Computed values

- amorphous Al2O3 with 7.2 OH per nm², reaction O-H* + Mo(PhEt)2 → O-Mo(PhEt)(PhEt·H)* (Mo(PhEt)2 = bis(ethylbenzene)molybdenum) at a full inhibitor layer of (dimethylamino)trimethylsilane (bound by SiMe3(NMe2) + H* → SiC3H9* + C2H7N; 2.7 per nm²), less one molecule per cell,, 1.11 nm² cell, gas at 10 Pa: transition-state theory on optB88-vdW//r2SCAN+rVV10 (remark: not checked against measurements; one patch of a glass that a learned potential made; the slab has a lower form; with estimated vibrations) log10 of the reverse rate constant in s⁻¹ (250 °C) 9.5